DFT results

formula & symmetry & theory & remark & result \\
\hline
orthorhombic CoPO$_3$F & Cmc2$_1$, no. 36 & r2SCAN+U+rVV10 & - & largest atomic magnetic moment 2.59 μB; μ_0M_s 0.00 T; energetic preference for ferromagnetism over the lowest-lying alternative ordering -4 meV per magnetic atom \\
BaDy2NiO5 & Pnma & r2SCAN+U & - & E$_{form}$ -3.17 eV atom⁻¹ \\
tetragonal CsAgPdF$_4$ & I$\bar{4}$m2, no. 119 & r2SCAN+rVV10 & - & E$_{form}$ -1.72 eV atom⁻¹ \\
tetragonal Li$_2$GeSi & P4/mmm, no. 123 & r2SCAN & - & E$_{form}$ -0.18 eV atom⁻¹ \\
rhombohedral KGdS$_2$ & R$\bar{3}$m, no. 166 & PBE & - & largest atomic magnetic moment 6.89 μB; μ_0M_s 0.00 T; energetic preference for ferromagnetism over the lowest-lying alternative ordering -5 meV per magnetic atom \\
cubic Cs$_2$FeBO$_4$ & F$\bar{4}$3m, no. 216 & r2SCAN+U & - & calculated VBM–CBM gap 2.86 eV \\
monoclinic Cr$_2$VF$_6$ & P2$_1$/c, no. 14 & r2SCAN+U & - & calculated smallest direct gap 1.52 eV \\
rhombohedral Rb$_3$Ru$_2$F$_9$ & R3m, no. 160 & r2SCAN+rVV10 & - & calculated VBM–CBM gap 1.01 eV \\
orthorhombic CoBeB & Pnma, no. 62 & PBE & - & total magnetic moment per atom 0.00 μB/atom \\
monoclinic CuPO$_4$ & C2/c, no. 15 & vdW-DF3-opt2 & - & total magnetic moment per atom 0.00 μB/atom \\
rhombohedral SrSnN$_2$ & R$\bar{3}$m, no. 166 & HSE06 & - & average volume per atom 14.2 Å³ per atom \\
Mg4S3Br2 & P-3m1 & r2SCAN+rVV10 & - & total magnetic moment per atom 0.00 μB/atom \\
tetragonal Pd$_5$ZnSe & P4/mmm, no. 123 & r2SCAN & - & bulk modulus K 152 GPa \\
triclinic Cs$_3$Mn$_5$O$_{12}$ & P1, no. 1 & r2SCAN+U & the magnetic order is undecided & largest atomic magnetic moment 3.32 μB; μ_0M_s 0.19 T; energetic preference for ferromagnetism over the lowest-lying alternative ordering -1 meV per magnetic atom \\
monoclinic Ca$_3$Al$_2$As$_4$ & C2/c, no. 15 & r2SCAN & - & E$_{form}$ -1.15 eV atom⁻¹ \\
CrBO3 & Pnma & r2SCAN+U & - & largest altermagnetic band splitting 0.12 eV; average altermagnetic (AM) splitting of opposite-spin bands 0.020 eV; energy gain of the most stable altermagnetic configuration over the lowest non-altermagnetic one 0.3 meV per magnetic atom \\